DFT results

| crystal | space group | case | functional | remark | result |
|---|---|---|---|---|---|
| ordered ZrSn<sub>0.5</sub>Si<sub>0.5</sub>O<sub>4</sub> | I-4m2 | - | GGA-PBE | - | elastic Debye temperature 509.4 K |
| Ga6PAs5 | P3m1 | - | LDA | - | calculated widest gap near the Fermi level 0.670 eV; calculated gap between filled and empty levels 0.670 eV |
| ordered Si<sub>0.5</sub>Ge<sub>2.5</sub>C | P-42m | - | GGA-PBE | doubtful | density of states within about 0.4 eV of the Fermi level 0.111 states/eV per atom |
| ordered Sn<sub>0.25</sub>Ge<sub>0.125</sub>Si<sub>0.625</sub> | Cmm2 | point defect As<sub>Si</sub> (site 3 of 3), 1/20 substitution | r²SCAN | doubtful: it includes the strain energy of another functional's geometry | substitution energy 0.29 eV |
| Ag<sub>3</sub>In | Fmmm | - | r²SCAN | - | density of states within about 0.4 eV of the Fermi level 0.273 states/eV per atom |
| Cu<sub>5</sub>Zn<sub>2</sub> (11-20) surface | R-3m | 5.3 Å thick layer | GGA-PBEsol | doubtful: it includes the strain energy of another functional's geometry | surface energy 2.08 J/m² |
| InGaAlP<sub>3</sub> | Cm | - | GGA-PBE | - | shortest distance between two atoms 2.376 Å |
| ordered Hf<sub>0.5</sub>Zr<sub>0.5</sub>NI | R3m | point defect v<sub>Zr</sub> (q = 0), calculated in a cell of 24 atoms | GGA-PBEsol | - | net spin moment of the cell 0.000 μB; largest spin moment on one atom 0.000 μB |